K$_2$S$_3$ (Cmc2$_1$), (100) surface, 14.3 Å film
functional: LDA
remark: doubtful: it includes the strain energy of another functional's geometry
surface energy per unit area: 0.33 J m⁻²

ZnIn$_2$GeN$_4$ (I-42m), (100) surface, 7.1 Å film
functional: HSE
ionisation energy: 6.30 eV